Calculated properties

Q: What does rev-vdW-DF2 give for SiC* -> C* + Si* on Al-terminated Al₃Ti(110) (remark: not checked against measurements)?
A: The ΔrE for separately adsorbed species is 0.67 eV.

Q: What does PBE0-D3(BJ) give for the gas-phase reaction B(SiMe3)Cl2 → BCl2 + SiMe3?
A: The r(B-Si), leaving ligand, reactant geometry is 2.026 Å, the total Mayer-Wiberg bond order to the leaving ligand is 0.91, the relaxed stretching force constant of the bond being broken is 209 N/m, the net charge on the dissociating ligand in the undissociated reactant from Bader analysis is 0.66 e and the bond snapping energy (electronic, unrelaxed fragments) is 372 kJ mol⁻¹.

Q: What does harmonic transition-state theory on RPBE//rev-vdW-DF2 give for the reaction CH3CH2CH3* → CH3CH2CH2* + H* on Si-terminated hexagonal MoSi2(10-11) (remark: the reactant is unbound in this method, so this means little)?
A: The log₁₀ of the forward rate constant kf (s⁻¹) at 200 °C is -5.7, the log₁₀ of the forward rate constant kf (s⁻¹) at 300 °C is -2.7 and the log₁₀ of the forward rate constant kf (s⁻¹) at 400 °C is -0.6.

Q: What does PBE0-D3(BJ)/SMD//B3LYP-D4 with no outer waters give for the aqueous conversion of [Ag(C3H4N2)(H2O)3]⁺ (roughly tetrahedral, singlet, ligand bound by 1 ring N, protonated at ring N) to [Ag(C3H4N2)(H2O)]⁺ (linear, singlet, ligand bound by 1 ring N, protonated at ring N) (balanced by liquid water; ligand, in any protonation state: pyrazole) (remark: not checked against measurements)?
A: The standard-state Gibbs free energy change (25 °C) is -18.4 kJ mol⁻¹.

Task: estimate the DFT-PBEsol result for MoP (P-6m2) (WC-type structure, in tension along [10-10], other stresses relaxed) (remark: not checked against measurements).
Answer: engineering strain at the peak of the tensile stress–strain curve 18.4 %

Task: estimate the r²SCAN on r²SCAN+rVV10 geometries result for a surface O atom (bonded to 3 Hf, and to Hf of the adsorbate; 1.3 Å below the adsorbate-free surface's top heavy atom) beside the adsorbed product of the step O-H* + Hf(OMe)4 → O-Hf(OMe)3* + MeOH on hydroxylated m-HfO₂(1̄11) slab with 2.3 singly coordinated and 2.3 bridge-bonded OH groups per nm² of surface (coverage 0.76 per nm²) (remark: the product may have lower forms).
Answer: ground-state Bader charge of O -1.36 e and QTAIM charge of O in the presence of the core hole, including the hole's charge -0.82 e

Task: estimate the HSE06 on r²SCAN+rVV10 geometries result for a free-standing (011) film of 8 cation layers cut from polar orthorhombic (Pca21) ZrO2 (polar axis c, with 1 × (O replaced by NH) on each face per 38 Å² cell, faces named by its polarization as cut) (remark: not checked against measurements; the film left that phase as it relaxed, and what it became depends on the search; sensitive to the arrangement of H; the k-mesh can miss a band edge).
Answer: ionization potential E_vac − E_VBM at the positively polarized surface 6.05 eV, IP on the negative side of the polarization 6.05 eV, electron affinity χ of the positively poled surface 1.36 eV, electron affinity (EA) on the face with negative polarisation charge 1.36 eV and computed Eg (counting any surface states) 4.70 eV

Q: What does ωB97M-V//ωB97X-D3(BJ) give for the gas-phase dissociative ionization e⁻ + Sn(allyl)2 → Sn(allyl)⁺ + allyl + 2 e⁻ (remark: not checked against measurements)?
A: The Eth (thermochemical, 0 K) is 8.16 eV.

Task: estimate the DFT-r2SCAN result for 3C-SiC (F-43m) with Al on 6.25% of the C sites (3.0×10²¹ cm⁻³) (periodic array of neutral dopants, at the undoped r2SCAN lattice, no spin-orbit coupling) (remark: not checked against measurements; its carriers are neither clearly free nor bound).
Answer: change in energy on doping of the lowest minority-spin level arising from the splitting of the conduction band edge -0.239 eV, spectral weight carried by the lowest level split from the bottom of the conduction band, for minority spin 27 %, dopant-induced shift ΔE of the second-lowest sublevel of the minority-spin conduction-band edge 0.180 eV and CBM spectral weight in the second lowest of its split levels (minority spin) 66 %

Q: What does RPBE give for a single titanium atom on the ruthenium (0001) surface covered by a full monolayer of hydrogen at fcc hollow sites (remark: the same calculation in r2SCAN+rVV10 missed its lab check on metal adatoms)?
A: The energy of adsorption from the free atom (negative for stable adsorption) is -4.655 eV.

Q: What does DFT (LDA) give for polar orthorhombic (Pca21) ZrO₂ with B on 6.25% of the cation sites and compensating vacancies on 1.56% of the O sites (stress-free, one quasi-random Zr30B2O63 cell, uniform polarization reversal with oxygen crossing the cation planes, through Pbcm) (remark: not checked against measurements)?
A: The activation barrier for ferroelectric switching is 106.1 meV per formula unit, the energy difference between the reversed and initial states at fixed dopant positions is 11.9 meV per formula unit and the ferroelectric polarization Ps along c, half of the total reversal 2P_s is 63.0 μC/cm2.

Task: estimate the ωB97M-V/C-PCM//B3LYP-D4 result for the aqueous cleavage of the In-O bond of In(OH)2(H2O)-OZn(OH)(H2O)2 (a cluster model of an oxide of In, Ga, Zn or Sn, such as IGZO or ITO) by HF with H3O⁺ (3 further explicit waters, etchant at 1 mol/L, its parts already together, a path on which the metal first binds the new group) (remark: this method missed its lab check; includes the metal's uptake of water; the metal may hold too few waters; forms with a further bridge, which can be much lower, were left out).
Answer: ΔG(separated reactants → reactant complex) at 25 °C -123.2 kJ mol⁻¹, ΔG‡(TS1) vs. separated reactants (In–F formation, 25 °C) -83.1 kJ mol⁻¹, ΔG for forming the first intermediate, with the bond unbroken and a new non-water ligand on the metal, from the separate reactants at 25 °C -129.3 kJ mol⁻¹, ΔG‡ of TS2 (2 H transfers) measured from the separated reactants at 25 °C -80.3 kJ mol⁻¹, relative Gibbs energy ΔG of INT2 (bond uncleaved, incoming non-water group bound to the metal, 25 °C, separated reactants as zero) -75.9 kJ mol⁻¹ and Gibbs energy ΔG of the post-reactive complex relative to the reactants at infinite separation (25 °C) -101.7 kJ mol⁻¹

Q: What does r²SCAN with HSE06 band edges give for Mo on the Hf site (Mo_{Hf}) in tetragonal hafnium silicate (HfSiO₄) (I4₁/amd, #141) (remark: such peaks were too low in GaN)?
A: The emission maximum assuming radiative electron capture by a center of charge +1 is 2.70 eV.

Q: What does DFT-PBEsol give for monoclinic HfO₂ (P21/c) alloyed with Ga and Nb at 12.5% and 12.5% of the metal sites, respectively (stress-free, one quasi-random Hf24Ga4Nb4O64 cell) (remark: not checked against measurements)?
A: The relative energy with respect to the ferroelectric Pca2_1 phase is -59.2 meV per formula unit.

Q: What does LAK on r²SCAN geometries give for InAs (F-43m) with 6.25% of the In atoms replaced by Y (1.1×10²¹ cm⁻³) (periodic array of neutral dopants, at the undoped r2SCAN+rVV10 lattice, no spin-orbit coupling) (remark: not checked against measurements)?
A: The change in VBM energy due to doping, with the host atom cores as reference is -0.127 eV, the Bloch character retained by the valence band edge is 93 %, the yttrium character of the valence band edge is 4.4 %, the shift of the conduction band minimum on doping, referenced to the host atomic cores is 0.185 eV, the CBM spectral weight is 90 % and the CBM weight on Y is 1.1 %.

Q: What does PBE0-D3(BJ) give for gaseous LuEt3?
A: The Lu-C bond length (central atom to ligand) is 2.277 Å, the intrinsic atomic orbital charge on the central Lu is 1.18 e and the q_Bader(Lu), central atom is 1.93 e.

Q: What does DFT-PBEsol give for the band of the bend of SiH bonded to three C (8 modes per cell) at the reacting site after the step Si-H* + HfCl4 → Si-HfCl3* + HCl on 4H-SiC(0001) with one Si–H bond at every outermost Si atom (1.0 nm² cell) (remark: not checked against measurements; the product may have lower forms; less sure, as it couples to atoms that were held)?
A: The IR intensity per cell from the dynamic dipole normal to the surface is 18 km/mol.

Task: estimate the PBE0-D3(BJ)//ωB97X-D3(BJ) result for the gas-phase dissociation CuMe2 → CuMe + CH3 (remark: not checked against measurements; the double hybrid and the other functionals disagree).
Answer: bond dissociation energy D_0 1.27 eV

Q: What does optB88-vdW//rev-vdW-DF2 give for atomic Rh adsorbed on Rh(111) precovered with 3.0 PF3 per nm² (1.01 nm² cell) (remark: the same calculation in rev-vdW-DF2 missed its lab check on clean surfaces)?
A: The ΔEf (reference: Rh(s)) is 1.46 eV and the change in adsorption energy relative to the clean surface (positive = weaker binding) is -0.01 eV.

Q: What does DFT-HSE06 give for an O vacancy near the interface of orthorhombic Hf0.5Zr0.5O2(100) on amorphous SiO2 (5.7 Å into the orthorhombic Hf0.5Zr0.5O2 from interface 2, at a site bonded to 2 Hf + 1 Zr, Fermi level at the VBM of orthorhombic Hf0.5Zr0.5O2, against O2 molecules) (remark: one site in one model; the defect moves or rebonds away from this site; not checked against measurements)?
A: The ΔEf, charge state +2 is -2.78 eV.

Task: estimate the rev-vdW-DF2 with HSE06 band edges result for Be on the In site (Be_{In}) in indium phosphide (InP) (with the pure elements as reservoirs) (remark: not checked against measurements).
Answer: defect formation energy E^f for a mid-gap Fermi level 0.06 eV and most stable charge state with the Fermi level at midgap -1 e

Task: estimate the r²SCAN+rVV10//rev-vdW-DF2 result for the reaction 2 RuCl4(g) + 7 [Al(CH3)2Cl]2(g) → Ru2Al3(s) + 11 Al(CH3)Cl2(g) + 17 CH3(g) (remark: this method missed its lab check, putting depositions too far uphill).
Answer: ΔE_elec of reaction 22.28 eV, Gibbs free energy change at 200 °C for gaseous reactants and products each at 1 bar 6.71 eV, Gibbs free energy change at 300 °C for gaseous reactants and products each at 1 bar 3.89 eV and Gibbs free energy change at 400 °C for gaseous reactants and products each at 1 bar 1.10 eV

Q: What does DFT-HSE06 give for H_i defect in amorphous In-Ga oxide, cation ratio In:Ga = 1:5 (remark: a learned potential made the glass; not checked against measurements; some of its traps are shallow in r2SCAN, and may ionise in a larger cell)?
A: The site-to-site spread (1σ) in the energy of an OH group next to two trapped electrons, referenced to the hydride, for charge state -1 is 0.31 eV.

Task: estimate the DFT-r2SCAN result for P on Se's site in 2H-WSe2 (P63/mmc) (2H polytype, at the measured lattice, charge -1) (remark: such values missed their lab check, which had only other elements).
Answer: initial-state W 4f core-level shift (CLS) in binding energy vs. pristine bulk, mean over 3 atoms 2.4 Å from the defect centre -0.62 eV, mean Se 3d BE shift vs. defect-free bulk in the initial-state approximation (2 atoms 3.3 Å from the defect centre, lower-valued of 2 groups at this distance) -0.42 eV, average initial-state Se 3d core-level shift (CLS, binding-energy scale) from pristine bulk for 5 atoms in the shell 3.3 Å from the defect center, higher in value of the shell's 2 environments -0.38 eV, initial-state Se 3d core-level shift (CLS) in binding energy vs. pristine bulk, mean over 3 atoms 3.7 Å from the defect centre -0.19 eV, initial-state W 4f core-level shift (CLS) in binding energy vs. pristine bulk, mean over 2 atoms 4.1 Å from the defect centre -0.35 eV and initial-state Se 3d core-level shift (CLS) in binding energy vs. pristine bulk, mean over 4 atoms 4.6 Å from the defect centre -0.39 eV

Q: What does DFT-r2SCAN give for cubic ruthenium aluminide (RuAl) (Pm3̄m, #221) (in compression along [111], other stresses relaxed)?
A: The min. phonon freq. (8% compressive strain, small-supercell q-points, excl. Γ acoustic modes, imaginary if < 0) is 2.50 THz and the min. phonon freq. (10% compressive strain, small-supercell q-points, excl. Γ acoustic modes, imaginary if < 0) is 1.73 THz.

Task: estimate the PBE0-D3(BJ)/SMD//B3LYP-D4 result for the Si–Si oxidation reaction between the HO₂⁻ anion and the Si(SiH₃)(OH)F–SiH₃ molecular cluster model of silicon in water (3 further explicit waters, etchant at 1 mol/L, multistep oxidation) (remark: this method missed its lab check; the change with temperature is unreliable).
Answer: log10 of the Eyring rate constant per bond (s⁻¹) at 80 °C and 1 M etchant 6.2

Task: estimate the DFT-HSE06 result for the O–vacancy complex (O_{N}–V_{N}) in β-silicon nitride (charge +1, spin 1/2, on the N site with 3 Si at a mean 1.73 Å and the N site with 3 Si at a mean 1.74 Å, about Cs symmetry, nucleus: Si with 2 N at 1.76 Å, with the most spin) (remark: this charge is never the stable one).
Answer: Voronoi spin population of the atom 0.230 electrons, l = 0 projected spin population in the atom's PAW sphere -0.005 electrons, l = 1 component of the spin population in the atom's PAW sphere 0.081 electrons and integrated d spin density inside the atomic PAW sphere 0.019 electrons

Q: What does scalar-relativistic Hartree-Fock give for an isolated neutral He–O atom pair (lowest electronic state found, relative to the separate atoms) (remark: not checked against measurements)?
A: The two-body interaction energy at 2 Å separation is 0.177 eV, the two-body interaction energy at 2.2 Å separation is 0.077 eV and the two-body interaction energy at 2.4 Å separation is 0.033 eV.

Q: What does transition-state theory on optB88-vdW//r²SCAN+rVV10 give for tetrakis(dimethylamido)hafnium adsorbed on a full inhibitor layer of ethanol (bound by EtOH → C2H5O* + ½ H2; 6.7 per nm²), less one molecule per cell, on bare TiN(100) (1.78 nm² cell) (remark: not checked against measurements; with estimated vibrations)?
A: The log10 k_des (k_des in s⁻¹) for desorption of the intact molecule at 150 °C is 9.7, the log10 k_des (k_des in s⁻¹) for desorption of the intact molecule at 250 °C is 11.5 and the log10 k_des (k_des in s⁻¹) for desorption of the intact molecule at 350 °C is 12.7.

Q: What does LC-ωPBE-D3(BJ)/SMD//B3LYP-D4 give for H₃PO₄-promoted Si–N hydrolysis of the silicon nitride model cluster Si(NH₂)₃-NH₂ in water (3 further explicit waters, etchant at 1 mol/L, an alternative to the lowest path found, associative path) (remark: this method missed its lab check; ωB97M-V's Si-N barriers are far below those from measured etch rates)?
A: The ΔG‡(25 °C, largest rise from reactants or any earlier minimum) is 39.8 kJ mol⁻¹.

Task: estimate the HSE06 ΔSCF on r²SCAN geometries result for the Te–vacancy complex (Te_{Si}–V_{Si}) in silicon (Si) (charge -2, atom: Si with 3 Si at 2.35 to 2.37 Å and 1 Te at 2.86 Å, 2.3 Å from the defect) (remark: such values missed their lab check; one k-point can split like atoms by about 0.3 eV; the frozen core may make Si's shifts 10 to 20% too large; less sure, as charge may have moved towards the hole).
Answer: EB(Si 2p) − EB(Si 2p, perfect crystal) -1.01 eV

Task: estimate the DD-RSH-CAM result for As on the Ta site (As_{Ta}) in B-tantalum pentoxide (C2/c, #15).
Answer: nearest-neighbour As–O distance, charge state +2 1.70 Å, magnitude of the As displacement from its lattice site for defect charge +2 0.20 Å, nearest-neighbour As–O distance, charge state +1 1.79 Å, magnitude of the As displacement from its lattice site for defect charge +1 0.24 Å, nearest-neighbour As–O distance, charge state 0 1.74 Å and magnitude of the As displacement from its lattice site for defect charge 0 0.13 Å